First-principles data

We ran DFT (r2SCAN) on PuB12 (Fm-3m) and found that its mean Bader basin volume (Pu) is 15.8 Å³ and its mean Bader basin volume (B) is 7.4 Å³.
We ran DFT (r2SCAN) on TaMoPt2 (I4/mmm) and found that its mean Bader basin volume (Ta) is 12.7 Å³, its mean Bader basin volume (Mo) is 14.0 Å³ and its mean Bader basin volume (Pt) is 17.9 Å³.
When Sr3CaTe4 (Cmmm) is calculated with r²SCAN+rVV10, the mean Bader basin volume (Sr) is 20.4 Å³, the mean Bader basin volume (Ca) is 15.4 Å³ and the mean Bader basin volume (Te) is 52.4 Å³.
When CaPdAuGa2 (I-4m2) is calculated with DFT (r2SCAN), the mean Bader basin volume (Ca) is 14.4 Å³, the mean Bader basin volume (Pd) is 22.4 Å³, the mean Bader basin volume (Au) is 25.5 Å³ and the mean Bader basin volume (Ga) is 17.9 Å³.
When Bi3AsSe3 (P2_1/m) is calculated with r²SCAN+rVV10, the mean Bader basin volume (Bi) is 25.0 Å³, the mean Bader basin volume (As) is 27.8 Å³ and the mean Bader basin volume (Se) is 34.8 Å³.
When Zr4VZn3 (P4/mmm) is calculated with DFT (r2SCAN), the mean Bader basin volume (Zr) is 17.2 Å³, the mean Bader basin volume (V) is 20.0 Å³ and the mean Bader basin volume (Zn) is 20.2 Å³.
When C8H9ClN4O (P-1) is calculated with r²SCAN+rVV10, the mean Bader basin volume (C) is 8.7 Å³, the mean Bader basin volume (H) is 4.5 Å³, the mean Bader basin volume (O) is 13.7 Å³, the mean Bader basin volume (N) is 15.4 Å³ and the mean Bader basin volume (Cl) is 32.6 Å³.
We ran DFT (r2SCAN) on Y6GeSe5 (C2/m) and found that its mean Bader basin volume (Y) is 16.2 Å³, its mean Bader basin volume (Ge) is 34.0 Å³ and its mean Bader basin volume (Se) is 32.1 Å³.
We ran r²SCAN+rVV10 on KLiInCl3 (P2_1/m) and found that its mean Bader basin volume (K) is 20.6 Å³, its mean Bader basin volume (Li) is 3.6 Å³, its mean Bader basin volume (In) is 33.6 Å³ and its mean Bader basin volume (Cl) is 34.1 Å³.
We ran DFT (r2SCAN) on Ti2MoZn (P4/mmm) and found that its mean Bader basin volume (Ti) is 11.2 Å³, its mean Bader basin volume (Mo) is 21.4 Å³ and its mean Bader basin volume (Zn) is 19.0 Å³.
We ran DFT (r2SCAN) on ScMgPdGa (F-43m) and found that its mean Bader basin volume (Sc) is 11.3 Å³, its mean Bader basin volume (Mg) is 5.9 Å³, its mean Bader basin volume (Pd) is 27.4 Å³ and its mean Bader basin volume (Ga) is 25.1 Å³.
We ran DFT (r2SCAN) on CaAu4Al8Si (P4mm) and found that its mean Bader basin volume (Ca) is 14.1 Å³, its mean Bader basin volume (Au) is 37.5 Å³, its mean Bader basin volume (Al) is 8.1 Å³ and its mean Bader basin volume (Si) is 30.3 Å³.
When MnIrZnGa (F-43m) is calculated with DFT (r2SCAN), the mean Bader basin volume (Mn) is 11.1 Å³, the mean Bader basin volume (Ir) is 20.8 Å³, the mean Bader basin volume (Zn) is 11.3 Å³ and the mean Bader basin volume (Ga) is 12.3 Å³.
When Nb4Mo2Ge3C3 (C2/c) is calculated with DFT (r2SCAN), the mean Bader basin volume (Nb) is 12.8 Å³, the mean Bader basin volume (Mo) is 13.5 Å³, the mean Bader basin volume (Ge) is 18.9 Å³ and the mean Bader basin volume (C) is 10.8 Å³.
When Nb2Mn4Ga3C3 (C2/c) is calculated with DFT (r2SCAN), the mean Bader basin volume (Nb) is 13.3 Å³, the mean Bader basin volume (Mn) is 10.1 Å³, the mean Bader basin volume (Ga) is 16.9 Å³ and the mean Bader basin volume (C) is 10.4 Å³.
When Sr3Mg2Zn4 (C2/m) is calculated with DFT (r2SCAN), the mean Bader basin volume (Sr) is 22.3 Å³, the mean Bader basin volume (Mg) is 14.8 Å³ and the mean Bader basin volume (Zn) is 37.2 Å³.
We ran DFT (r2SCAN) on SrZnAs2O7 (P2_1/c) and found that its mean Bader basin volume (Sr) is 17.1 Å³, its mean Bader basin volume (Zn) is 10.2 Å³, its mean Bader basin volume (As) is 7.5 Å³ and its mean Bader basin volume (O) is 15.5 Å³.
When ScPtGaGe (C2/m) is calculated with DFT (r2SCAN), the mean Bader basin volume (Sc) is 11.4 Å³, the mean Bader basin volume (Pt) is 23.2 Å³, the mean Bader basin volume (Ga) is 16.1 Å³ and the mean Bader basin volume (Ge) is 17.1 Å³.
We ran r²SCAN+U+rVV10 on Tl3FeCl6 (Cmc21) and found that its mean Bader basin volume (Tl) is 32.7 Å³, its mean Bader basin volume (Fe) is 11.3 Å³ and its mean Bader basin volume (Cl) is 33.8 Å³.
When LaYCo2Ge4 (Amm2) is calculated with DFT (r2SCAN), the mean Bader basin volume (La) is 21.1 Å³, the mean Bader basin volume (Y) is 15.9 Å³, the mean Bader basin volume (Co) is 14.4 Å³ and the mean Bader basin volume (Ge) is 20.4 Å³.
We ran DFT (r2SCAN) on ZrTiTaNb (F-43m) and found that its mean Bader basin volume (Zr) is 16.9 Å³, its mean Bader basin volume (Ti) is 13.2 Å³, its mean Bader basin volume (Ta) is 24.7 Å³ and its mean Bader basin volume (Nb) is 21.7 Å³.
We ran DFT (r2SCAN) on BaTeO3 (Pnma) and found that its mean Bader basin volume (Ba) is 25.7 Å³, its mean Bader basin volume (Te) is 20.9 Å³ and its mean Bader basin volume (O) is 17.7 Å³.
When YSc5Rh6 (Cmmm) is calculated with DFT (r2SCAN), the mean Bader basin volume (Y) is 13.5 Å³, the mean Bader basin volume (Sc) is 10.3 Å³ and the mean Bader basin volume (Rh) is 23.4 Å³.
When Li2UAt6 (P-31m) is calculated with r²SCAN+rVV10, the mean Bader basin volume (Li) is 4.3 Å³, the mean Bader basin volume (U) is 22.9 Å³ and the mean Bader basin volume (At) is 53.0 Å³.